Formula & Case & Functional & Remark & Binding energy (positive if bound) relative to interstitial H 6.7 Å into the Si0.5Ge0.5 (Fermi level at the VBM of Si0.5Ge0.5) [eV] \\
\hline
a Si dangling bond (backed by two Si and one Ge) with added H near the interface of HfO2/SiO2 on Si0.5Ge0.5(001) strained to Si & 0.6 Å into the Si0.5Ge0.5 from interface 4, the lower (001) face of Si0.5Ge0.5 against SiO2 & r2SCAN meta-GGA & one site in one model; a lower structure may be missing; includes a wider rearrangement of the stack; the same calculation in HSE06 missed its lab check & 2.37 \\